## In5P2As2Sb in R3m
DFT (LDA) results
ΔEf: -0.16 eV atom⁻¹

## Zr2N2O in C2/m
vdW-DF-cx results
computed minimum direct band gap: 2.594 eV